Simulation summary

Sn2Ge2Se2STe (Pm) by rVV10 => bulk elastic modulus 27 GPa
TaZnAl2 (P4/mmm) by DFT (PBEsol) => electrical resistivity at 300 K 13.2 uOhm cm
ScInN2 (P3m1), at a pressure of 4 GPa by PET-OMat-S (machine-learned potential) => volume 14.8 Å3/atom
ZnHOF (Pmn21) by r2SCAN+D3(BJ)-ATM => ΔH_f -1.82 eV per atom
NaAlS2 (R-3m) by mBEEF => volume 17.7 Å3/atom
tetradymite-type Sb2SeTe2, under +6.75% shear between [1-100] and [0001] by r2SCAN+D3(BJ) => lowest ω_opt(Γ) (< 0 if imaginary) 42.74 1/cm
InAl3P2As2 (R3m), +1% biaxial strain in the (0001) plane by SevenNet-0 (machine-learned potential) => volume 23.7 Å3/atom
InGaAl4N3P3 (Cm), uniaxial [100] strain of -3% by DFT (r2SCAN) => first-shell In bond distance (max.) 2.511 Å, ⟨ε_⊥⟩ 0.831 %
dicobalt nitride (Pnnm), under +5.4% shear between [010] and [100] by DFT (r2SCAN) (remark: without LO-TO splitting) => maximum zone-center phonon frequency (no LO-TO splitting) 700 1/cm
SnSi5C6 (C222) by DFT (LDA) => volume 10.9 Å3/atom
TiPd2In (Fm-3m) by LAK => volume 17.4 Å3/atom
In4Al2PSb5 (P3m1) by DFT (r2SCAN) (remark: without LO-TO splitting) => maximum zone-center phonon frequency (no LO-TO splitting) 408 1/cm